Computed values

[r2SCAN meta-GGA] Yb4SiSe3 (P2/c) (remark: doubtful: the average over energy may be far from the value at the Fermi level itself, and can even change the other way): density of states within about 0.4 eV of the Fermi energy = 6.003 states/eV per atom